crystal & symmetry & theory & result \\
\hline
Sc$_{6}$Au$_{5}$Zn & Cmmm, #65 & r2SCAN & mean Bader charge (Sc) 1.63 e; mean Bader charge (Au) -1.79 e; mean Bader charge (Zn) -0.81 e \\
hexagonal lithium peroxide & P6$_{3}$/mmc, #194 & r2SCAN & mean Bader charge (Li) 0.89 e; mean Bader charge (O) -0.89 e \\
calcium metasilicate & P2$_{1}$/m, #11 & r2SCAN & mean Bader charge (Ca) 1.64 e; mean Bader charge (Si) 3.31 e; mean Bader charge (O) -1.65 e \\
PtAuInTe$_{3}$ & Cmcm, #63 & r²SCAN+rVV10 & mean Bader charge (Pt) -0.41 e; mean Bader charge (Au) -0.41 e; mean Bader charge (In) 0.74 e; mean Bader charge (Te) 0.03 e \\
Sr$_{4}$CaFe$_{2}$O$_{6}$S$_{2}$ & P$\bar{4}$m2, #115 & r2SCAN & mean Bader charge (Sr) 1.58 e; mean Bader charge (Ca) 1.47 e; mean Bader charge (Fe) 1.71 e; mean Bader charge (O) -1.36 e; mean Bader charge (S) -1.51 e \\
C$_{10}$H$_{7}$F$_{3}$N$_{2}$O$_{2}$S & P$\bar{1}$, #2 & r²SCAN+rVV10 & mean Bader charge (C) 0.26 e; mean Bader charge (H) 0.12 e; mean Bader charge (O) -1.38 e; mean Bader charge (N) -1.00 e; mean Bader charge (S) 3.29 e; mean Bader charge (F) -0.68 e \\
Sn$_{3}$TeS$_{8}$ & R$\bar{3}$m, #166 & r²SCAN+rVV10 & mean Bader charge (Sn) 1.68 e; mean Bader charge (Te) 1.27 e; mean Bader charge (S) -0.79 e \\
HfCo$_{2}$Ga$_{5}$ & I4/mmm, #139 & r2SCAN & mean Bader charge (Hf) 1.34 e; mean Bader charge (Co) -0.37 e; mean Bader charge (Ga) -0.12 e \\
CuMgMn4O8 & P1 & r²SCAN+U & mean Bader charge (Cu) 1.20 e; mean Bader charge (Mg) 1.75 e; mean Bader charge (Mn) 1.79 e; mean Bader charge (O) -1.27 e \\
V2MnRu & Fm-3m & r2SCAN & mean Bader charge (V) 0.88 e; mean Bader charge (Mn) -0.21 e; mean Bader charge (Ru) -1.56 e \\
KTlBa$_{2}$F$_{8}$ & P2/m, #10 & r2SCAN & mean Bader charge (K) 0.90 e; mean Bader charge (Tl) 1.95 e; mean Bader charge (Ba) 1.72 e; mean Bader charge (F) -0.79 e \\
Cu$_{5}$O$_{4}$(PO$_{4}$)$_{2}$ & P2$_{1}$/c, #14 & r2SCAN & mean Bader charge (Cu) 1.36 e; mean Bader charge (P) 3.86 e; mean Bader charge (O) -1.21 e \\
V5Co8 & R-3m & r2SCAN & mean Bader charge (V) 0.74 e; mean Bader charge (Co) -0.46 e \\
Cr$_{2}$MnAl & P4mm, #99 & r2SCAN & mean Bader charge (Cr) -0.06 e; mean Bader charge (Mn) -0.45 e; mean Bader charge (Al) 0.57 e \\
MgHf$_{5}$N$_{6}$ & C2/m, #12 & r2SCAN & mean Bader charge (Mg) 1.73 e; mean Bader charge (Hf) 2.09 e; mean Bader charge (N) -2.03 e \\
BaMg$_{2}$As$_{2}$ & Fddd, #70 & r²SCAN+rVV10 & mean Bader charge (Ba) 1.37 e; mean Bader charge (Mg) 1.58 e; mean Bader charge (As) -2.27 e \\
Ca$_{3}$Co$_{4}$Ga$_{2}$ & C2/m, #12 & r2SCAN & mean Bader charge (Ca) 1.32 e; mean Bader charge (Co) -0.73 e; mean Bader charge (Ga) -0.51 e \\
cesium uranate & I4/mmm, #139 & r2SCAN & mean Bader charge (Cs) 0.85 e; mean Bader charge (U) 2.96 e; mean Bader charge (O) -1.17 e \\
Na$_{3}$ScCr$_{2}$O$_{6}$ & C2/m, #12 & r²SCAN+U & mean Bader charge (Na) 0.86 e; mean Bader charge (Sc) 2.05 e; mean Bader charge (Cr) 1.82 e; mean Bader charge (O) -1.38 e \\
C$_{6}$H$_{4}$N$_{4}$S$_{3}$ & P2$_{1}$/c, #14 & r²SCAN+rVV10 & mean Bader charge (C) 0.43 e; mean Bader charge (H) 0.16 e; mean Bader charge (N) -1.02 e; mean Bader charge (S) 0.30 e \\
Zr2Br3Cl3 & P-62m & r²SCAN+rVV10 & mean Bader charge (Zr) 1.93 e; mean Bader charge (Br) -0.63 e; mean Bader charge (Cl) -0.66 e \\
K$_{8}$Sb$_{2}$Po & Immm, #71 & r²SCAN+rVV10 & mean Bader charge (K) 0.72 e; mean Bader charge (Sb) -2.09 e; mean Bader charge (Po) -1.56 e \\
Cr5Al & Cmmm & r2SCAN & mean Bader charge (Cr) -0.09 e; mean Bader charge (Al) 0.46 e \\
K$_{2}$AgAsBr$_{6}$ & R$\bar{3}$, #148 & r²SCAN+rVV10 & mean Bader charge (K) 0.87 e; mean Bader charge (Ag) 0.55 e; mean Bader charge (As) 1.02 e; mean Bader charge (Br) -0.55 e \\